Calculated properties

formula  symmetry  theory  atomic volume [Å^3/atom]
GeHfNiSi  Pmn21  PBEsol  14.7
B1 MgSe  -  PBE  20.8